DFT results

AlN(101̄0) at zero adsorbate coverage, etch step *NH2 + *NH → *N + NH3(g) (NH3 forming from NH2 and a neighbouring NH; once the site has reacted with 3 HCl), 0.93 nm² cell by HSE06-D3(BJ)//r2SCAN+rVV10 (remark: not checked against measurements; a better way to the gas may need less) => desorption energy of the volatile product 1.72 eV